{"compound": "otherwise clean GaN(10-10)", "system": "reaction CH3* + H* → CH4(g) (recombinative desorption) at two bonded surface atoms (In-CH3 and N-H), 1.32 nm² cell", "method": "HSE06-D3(BJ)//r²SCAN+rVV10", "remark": "r2SCAN+rVV10 missed its lab check on barriers", "forward activation energy [eV]": 2.71, "reverse activation energy from the adsorbed products [eV]": 1.02}
{"compound": "(2×1)-reconstructed Si(100) surface with one NH2/H pair on every dimer and all NH2 on the same side of the row", "system": "etch step (*Si)2(*SiH)Si(NH2) + HF(g) → (*Si)(*SiH)SiF(NH2) + *SiH (HF breaking the Si-Si back bond), 1.18 nm² cell", "method": "HSE06-D3(BJ)//r²SCAN+rVV10", "remark": "r2SCAN+rVV10 missed its lab check on barriers", "ΔE‡ relative to the adsorbed reactants [eV]": 1.96, "ΔE_TS vs. isolated reactants [eV]": 1.21, "reverse barrier [eV]": 1.75}
{"compound": "amorphous GeSe", "system": "reaction Ge-Se + NH3 → Ge-NH2 + H-Se of one molecule with one Ge-Se bond, mean over 3 typical bonds", "method": "r²SCAN+rVV10", "remark": "barely checked against measurements; a learned potential made the glass; probably about 0.2 eV too low, to judge by coupled cluster on molecules; many such bonds gave no path; at some sites the attacked bond doesn't fully break; a higher saddle may lie on the way; at some sites a higher saddle may lie on the way; at some sites it includes the molecule's move from another atom, where it may react more easily", "activation energy E_a from the lowest-energy pre-reaction state at the bond [eV]": 1.57}
{"compound": "fluorinated α-Al2O3 (0001) surface with an F coverage of 15.3 nm⁻²", "system": "ligand transfer F* + Zn(C2H5)2 → C2H5* + ZnF(C2H5), which hands C2H5 to a top Al atom (originally bonded to 3 O and 3 F), 1.37 nm² cell", "method": "ωB97M-V//r²SCAN+rVV10", "remark": "r2SCAN+rVV10 missed its lab check on barriers", "intrinsic barrier from the adsorbed state [eV]": 1.65, "ΔE_TS (relative to the separated reactants) [eV]": 1.21, "reverse activation energy from the adsorbed products [eV]": 0.33, "overall activation energy with desorption included, taken as the largest climb from any state to a later one [eV]": 2.34}
{"compound": "clean InN(000-1)-(2×2) surface with In adatoms", "system": "reaction Ga(CH3)3(g) → Ga(CH3)2* + CH3* (dissociative adsorption; Ga(CH3)2 goes to the N rest atom and CH3 to the In adatom) at an adatom and the nearest rest atom (bare In and bare N), 1.30 nm² cell", "method": "rev-vdW-DF2//r²SCAN+rVV10", "remark": "r2SCAN+rVV10 missed its lab check on barriers", "forward reaction barrier from the adsorbed state [eV]": 0.01, "energy of the transition state above the separated reactants [eV]": -1.80, "reverse barrier [eV]": 1.04}
{"compound": "La2Si2O7 in non-crystalline form", "system": "reaction Si-O + H2 → Si-H + H-O of one molecule with one Si-O bond, at one 1.63 Å bond picked for a low transition state, with the attacked Si bonded to 4 O, and the leaving O to 1 Si and 2 La at angles of 99° and 124° to the bond", "method": "r²SCAN on r²SCAN+rVV10 geometries", "remark": "barely checked against measurements; a learned potential made the glass; other bonds change too; probably about 0.2 eV too low, to judge by coupled cluster on molecules; the search is unsure in glasses with a metal; the highest of 2 saddles; includes the molecule's move from another atom, where it may react more easily; a higher saddle may lie on the way", "activation energy E_a from the lowest-energy pre-reaction state at the bond [eV]": 0.78}
{"compound": "Y2O3 in non-crystalline form", "system": "reaction Y-O + H2 → Y-H + H-O of one molecule with one Y-O bond, at the bond with the lowest transition state found", "method": "r²SCAN+rVV10", "remark": "barely checked against measurements; a learned potential made the glass; probably about 0.2 eV too low, to judge by coupled cluster on molecules; the search is unsure in glasses with a metal; the molecule may have easier ways to react; includes the molecule's move from another atom, where it may react more easily", "activation energy E_a from the lowest-energy pre-reaction state at the bond [eV]": 0.09}
{"compound": "β-Si3N4(0001) with 6.0 NH2 and 6.0 NH per nm²", "system": "reaction CoCp(CO)2 → Co(C5H5)(CO)* + CO (neutral ligand's displacement), 1.50 nm² cell", "method": "r²SCAN+rVV10", "remark": "not checked against measurements; a spin crossing wasn't calculated; its electronic state is in doubt", "forward reaction barrier from the adsorbed state [eV]": 1.44, "energy of the transition state above the separated reactants [eV]": 0.87, "reverse activation energy from the adsorbed products [eV]": 0.25}
{"compound": "adsorbate-free GaAs(110)", "system": "reaction AsH2C(CH3)3(g) → AsHC(CH3)3* + H* (dissociative adsorption; AsHC(CH3)3 goes to the Ga atom and H to the As atom) at two top atoms that face each other across a trough (bare Ga and bare As), 1.35 nm² cell", "method": "r²SCAN+rVV10", "remark": "this method missed its lab check on barriers", "forward reaction barrier from the adsorbed state [eV]": 0.59, "energy of the transition state above the separated reactants [eV]": -0.43, "reverse barrier [eV]": 0.09}
{"compound": "amorphous SiO2 with 4.1 F per nm²", "system": "etch step (*O)SiF3 + HF(g) + H2O(g) → *OH + H2O(g) + SiF4(g) (HF breaking the last Si-O back bond, with H2O as the proton's relay; once the site has reacted with 1 HF), at the Si that starts bonded to F at 1.56, F at 1.57, F at 1.57 and O at 1.61 Å, whose 1.61 Å bond breaks, 1.45 nm² cell", "method": "HSE06-D3(BJ)//r²SCAN+rVV10 with a CCSD(T) cluster correction", "remark": "r2SCAN+rVV10 missed its lab check on barriers; one patch of a glass that a learned potential made; one site of one small amorphous model; the saddle may be that of another motion; the surface is metastable, as it has a lower form", "ΔE‡ relative to the adsorbed reactants [eV]": 0.61, "ΔE_TS vs. isolated reactants [eV]": -0.18, "reverse activation energy relative to the adsorbed products [eV]": 0.91, "effective barrier (largest energy rise from an earlier to a later state along the pathway, including desorption) [eV]": 0.91}
{"compound": "fluorinated β-Ga2O3(010) with 11.6×10¹⁴ F/cm²", "system": "ligand transfer F* + SiCl2(CH3)2 → Cl* + SiFCl(CH3)2, which hands Cl to a top Ga atom (originally bonded to 3 F and 2 O), 1.37 nm² cell", "method": "RPBE//r²SCAN+rVV10", "remark": "r2SCAN+rVV10 missed its lab check on barriers; the surface is metastable, as it has a lower form", "intrinsic barrier from the adsorbed state [eV]": 0.46, "ΔE_TS (relative to the separated reactants) [eV]": 0.73, "reverse activation energy from the adsorbed products [eV]": 0.70}
{"compound": "otherwise clean (110)-oriented GaSb surface", "system": "reaction AsH3(g) + CH3* → AsH2* + CH4(g) (exchange with a surface group; the molecule's H atom bonds to the surface group's C atom, and the rest of the molecule stays on the surface) at a surface Ga atom, a neighbouring Sb bears H, 1.58 nm² cell", "method": "HSE06-D3(BJ)//r²SCAN+rVV10", "remark": "not checked against measurements", "forward reaction barrier from the adsorbed state [eV]": 1.12, "energy of the transition state above the separated reactants [eV]": 0.22, "reverse activation energy from the adsorbed products [eV]": 1.55}
{"compound": "HfAl2O5 in non-crystalline form", "system": "reaction Hf-O + NH3 → Hf-NH2 + H-O of one molecule with one Hf-O bond, at the bond with the lowest transition state found", "method": "PBE0-D3(BJ) on r²SCAN+rVV10 geometries", "remark": "barely checked against measurements; a learned potential made the glass; probably about 0.2 eV too low, to judge by coupled cluster on molecules; the search is unsure in glasses with a metal; the molecule may have easier ways to react; the attacked bond doesn't fully break; a higher saddle may lie on the way", "activation energy E_a from the lowest-energy pre-reaction state at the bond [eV]": 0.48}
{"compound": "GaN(10-10) surface with one NH2 bonded to each topmost Ga atom and one H to each topmost N atom", "system": "reaction N-H* + SiH3(NiPr2) → N-SiH3* + HNiPr2 (first ligand exchange), 0.99 nm² cell", "method": "HSE06-D3(BJ)//r²SCAN+rVV10", "remark": "r2SCAN+rVV10 missed its lab check on barriers; a higher saddle may lie on the way", "barrier height ΔE‡ referenced to the adsorbed reactant state [eV]": 0.93, "ΔE_TS (vs. separated reactants) [eV]": 0.24, "reverse activation energy relative to the adsorbed products [eV]": 0.83, "effective barrier with desorption included (largest climb from any state to a later one along the reaction path) [eV]": 0.93}
{"compound": "chlorinated (-111) facet of m-HfO2 carrying 9.2 Cl per square nanometre", "system": "ligand transfer Cl* + CF3COOH → CF3COO* + HCl, which hands CF3COO to a top Hf atom (originally bonded to 4 O and 3 Cl), 1.31 nm² cell", "method": "ωB97M-V//r²SCAN+rVV10", "remark": "r2SCAN+rVV10 missed its lab check on barriers; a lower path may exist; includes the strain of a crowded layer", "intrinsic barrier from the adsorbed state [eV]": 1.63, "ΔE_TS (relative to the separated reactants) [eV]": 1.08, "overall activation energy with desorption included, taken as the largest climb from any state to a later one [eV]": 1.63}
{"compound": "MgF2(110) surface", "system": "ligand transfer F* + Si(CH3)3(NMe2) → NMe2* + SiF(CH3)3, which hands NMe2 to a top Mg atom (originally bonded to 5 F), 1.58 nm² cell", "method": "ωB97M-V//r²SCAN+rVV10", "remark": "r2SCAN+rVV10 missed its lab check on barriers", "intrinsic barrier from the adsorbed state [eV]": 1.82, "ΔE_TS (relative to the separated reactants) [eV]": 0.45, "reverse activation energy from the adsorbed products [eV]": 0.04, "overall activation energy with desorption included, taken as the largest climb from any state to a later one [eV]": 2.73}